monoclinic gallia (100) surface, thickness t = 6.1 Å by PET-OMAD-S (machine-learned potential) -> surface energy per unit area 0.5 J/m2
Cu2ZnSnSe2S2 (space group P1) by BLYP (remark: doubtful: it includes the strain energy of another functional's geometry) -> Cu2ZnSnS4–Cu2ZnSnSe4 mixing energy (I-4 endmembers as reference) 4.322 meV atom⁻¹
Zr3TiGe4Si4 (space group C222) by AM05 (remark: doubtful: it includes the strain energy of another functional's geometry) -> TiGeSi–ZrGeSi mixing energy (F222 endmembers as reference) 14.47 meV atom⁻¹
Ti3GaAl2, thin film exposing the (001) face, approximately 14 Å in thickness, {101}-oriented in the parent tetragonal frame, tin in place of the outermost aluminum by PBE -> workfunction 4.2 eV